Simulation summary

Compound; Space group; System; Theory; Remark; Overall reaction energy per atom removed [eV]
YF₃ (bulk); Pnma; etch reaction YF3(s) + 2 CO(g) → YF3(CO)2(g); RPBE//r2SCAN+rVV10; only r2SCAN+rVV10 has a lab check's verdict; 1.91